At the HISS level, a (100) film of Sr₂In₂O₅ (about 14 Å thick, orientation given in the ordered crystal's axes, with calcium in place of the outermost strontium) shows a calculated VBM–CBM gap of 3.28 eV.
According to OFR2, InTeS2 in R-3m has a calculated VBM–CBM gap of 0.00 eV.
At the HSE06 hybrid DFT level, the AlNbC₂(112̄0) surface in No. 166 (7.8 Å thick) shows a calculated VBM–CBM gap of 0.00 eV.
At the optB88-vdW level, HfTiCu in No. 129 shows a calculated VBM–CBM gap of 0.00 eV.